Simulation summary

We ran DFT-r2SCAN on PdPtGeSi (space group Cm, monoclinic) (remark: doubtful: it includes the strain energy of another functional's geometry) and found that its ΔE_mix vs. Cm Pd2GeSi and Cm Pt2GeSi is -17.51 meV per atom.